Calculated properties

Q: What does ωB97M-V/SMD//B3LYP-D4 give for the transition state in the aqueous cleavage of the Si-Si bond of SiH2(SiH3)-SiH3 (a cluster model of silicon) by HF with H3O⁺ (3 further explicit waters, etchant at 1 mol/L, its parts already together, direct path with no adduct; at this point: Si-F forms, Si-Si breaks and 3 H transfers)?
A: The WBI(Si–Si_leaving) is 0.30, the IAO charge on the central Si atom is 0.77 e, the IAO partial charge of the leaving silicon atom is -0.07 e and the WBI(Si–F, forming) is 0.48.

Q: What does ωB97M-V/SMD//B3LYP-D4 give for the intermediate in the aqueous oxidation of the Si-Si bond of Si(OH)3-SiH3 (a cluster model of silicon) by H2O2 (6 further explicit waters, etchant at 1 mol/L, multistep oxidation; at this point: adduct)?
A: The WBI(Si–Si_leaving) is 0.82, the IAO charge on the central Si atom is 1.52 e and the IAO partial charge of the leaving silicon atom is 0.25 e.

Task: estimate the ωB97M-V/SMD//B3LYP-D4 result for the first transition state in the aqueous cleavage of the Si-Si bond of Si(OSiH3)2(SiH3)-SiH3 (a cluster model of silicon under its native oxide) by water (3 further explicit waters, in pure water, direct path with no adduct; at this point: Si-O forms, Si-Si breaks and H transfer).
Answer: WBI(Si–Si_leaving) 0.19, IAO charge on the central Si atom 1.43 e, IAO partial charge of the leaving silicon atom -0.22 e and WBI(Si–O, forming) 0.59

Q: What does ωB97M-V/SMD//B3LYP-D4 give for the second transition state in the aqueous oxidation of the Si-Si bond of Si(SiH3)F2-SiH3 (a cluster model of silicon) by ClO⁻ (3 further explicit waters, etchant at 1 mol/L, multistep oxidation; at this point: Si-O forms, Si-Si breaks and O-Cl breaks)?
A: The WBI(Si–Si_leaving) is 0.72, the IAO charge on the central Si atom is 1.24 e and the IAO partial charge of the leaving silicon atom is 0.34 e.

Q: What does ωB97M-V/SMD//B3LYP-D4 give for the second transition state in the aqueous cleavage of the Si-Si bond of SiH2(OH)-SiF3 (a cluster model of silicon) by F⁻ (3 further explicit waters, etchant at 1 mol/L, associative path; at this point: Si-Si breaks)?
A: The WBI(Si–Si_leaving) is 0.35, the IAO charge on the central Si atom is 1.29 e and the IAO partial charge of the leaving silicon atom is 1.13 e.

Task: estimate the ωB97M-V/SMD//B3LYP-D4 result for the second transition state in the aqueous cleavage of the Si-Si bond of SiHF2-SiH3 (a cluster model of silicon) by OH⁻ (3 further explicit waters, etchant at 1 mol/L, associative path; at this point: Si-Si breaks).
Answer: WBI(Si–Si_leaving) 0.30, IAO charge on the central Si atom 1.68 e and IAO partial charge of the leaving silicon atom -0.22 e

Q: What does ωB97M-V/SMD//B3LYP-D4 give for the first intermediate in the aqueous cleavage of the Si-Si bond of Si(SiH3)(OH)2-SiH3 (a cluster model of silicon) by HF2⁻ (3 further explicit waters, etchant at 1 mol/L, associative path; at this point: adduct)?
A: The WBI(Si–Si_leaving) is 0.91, the IAO charge on the central Si atom is 1.12 e, the IAO partial charge of the leaving silicon atom is 0.29 e and the Wiberg bond index (WBI) for the new Si-F bond is 0.41.